bcc Fe(111) slab [Im3̄m], slab thickness = 6.5 Å by DFT (PBE) → theoretical E_gap 0.0 eV; vs measured: bulk Fe (Im-3m): band gap 0 eV (a metal, no gap)
Ta2O5 [Cmmm], (010) surface, 6.5 Å film by RPBE → E_vac − E_VBM 5.4 eV
tetragonal ordered PbS₀.₅Se₀.₅(110) slab [P4/mmm], slab thickness = 12.0 Å by DFT (PBEsol) → E_vac − E_VBM 4.4 eV
RuPdZnPb [P4mm], (110) surface, 9.1 Å film by rev-vdW-DF2 (remark: doubtful: it includes the strain energy of another functional's geometry) → surface formation energy 0.9 J m-2